Simulation summary

- monoclinic hafnia [P2_1/c, monoclinic], substitutional C on the O site, charge +1, spin 1/2, on the O site with 3 Hf at a mean 2.08 Å, about C1 symmetry, nucleus: Hf with 6 O at 2.07 to 2.25 Å and 1 C at 2.20 Å, 2.2 Å from the atom with the most spin: DD-PBE0 on HSE06 geometries atomic spin population (Voronoi partitioning) 0.017 electrons
- diamond cubic Si [Fd-3m], N on Si's site next to Zn on Si's site, charge 0, spin 1/2, about Cs symmetry, nucleus: Si with 3 Si at 2.32 to 2.36 Å and 1 Zn at 2.48 Å, with the most spin, mean of 2 alike: DD-PBE0 on HSE06 geometries atomic spin population (Voronoi partitioning) 0.147 electrons
- β-silicon nitride, substitutional Ga on the Si site, charge 0, spin 1/2, about Cs symmetry, nucleus: Si with 4 N at 1.72 to 1.74 Å, 4.22 Å from the atom with the most spin, mean of 2 alike: DD-PBE0 on HSE06 geometries atomic spin population (Voronoi partitioning) 0.000 electrons
- alpha-quartz silicon dioxide, O self-interstitial neighboring substitutional C on the Si site, charge -1, spin 1/2, about C1 symmetry, nucleus: Si with 4 O at 1.58 to 1.63 Å, 3.59 Å from the atom with the most spin: HSE06 (remark: this charge is never the stable one) atomic spin population (Voronoi partitioning) 0.001 electrons, d-orbital spin population in the atom's PAW sphere 0.001 electrons
- 4H-silicon carbide [P6_3mc, hexagonal], Si vacancy defect neighboring substitutional P on the Si site, 4H polytype, charge -2, spin 1/2, on the hexagonal site of Si and the quasi-cubic site of Si, about C1 symmetry, nucleus: C with 4 Si at 1.88 to 1.90 Å, 2.92 Å from the atom with the most spin: r2SCAN on HSE06 geometries atomic spin population (Voronoi partitioning) 0.049 electrons